NiIr in P4/mmm, #123 by SevenNet-l3i5 (machine-learned potential) (remark: doubtful: the cell and its end members may not have kept one structure) → energy of mixing from Ir and Ni in the Fm-3m structure 68.45 meV/atom